AuBa2Se in #59, (1 0 0) surface plane, thickness t = 9.1 Å by PET-OMat-S (machine-learned potential) → γ_surf 0.43 J/m^2
Co3Sc2Si in #194, (10-10) surface plane, thickness t = 4.3 Å by HSE06 hybrid DFT (remark: doubtful: it includes the strain energy of another functional's geometry) → γ_surf 1.16 J/m^2
PdTa5 in #123, (1 1 0) surface plane, thickness t = 7.0 Å by r2SCAN meta-GGA → γ_surf 2.56 J/m^2
Rh3Mn2Ge in #65, (0 1 0) surface plane, thickness t = 6.4 Å by r2SCAN meta-GGA → γ_surf 1.66 J/m^2